At the DFT-PBEsol level, H2Mg2SiO5 [Imm2] (biaxially strained by +1% in the (001) plane) shows a CBM effective mass of 0.46 m0.